First-principles data

Crystal; Case; Theory; Remark; Quadrupole coupling C_Q of ¹⁷O [MHz]
underdense amorphous InGaZnO4 of density 4.75 g/cm³; "O atom (bonded to 2 In, 1 Ga and 1 Zn; 2.57 Å from the defect) at an O vacancy (charge +2; the missing O was bonded to 3 In and 1 Ga; nearest metals In at 2.0 Å, In at 2.2 Å, Ga at 2.4 Å, In at 2.8 Å and Zn at 3.6 Å)"; HSE06 on r²SCAN geometries; "such values missed their lab check; a learned potential made the glass; includes a lasting rearrangement of the glass; the sign means little, as η is near 1"; 2.00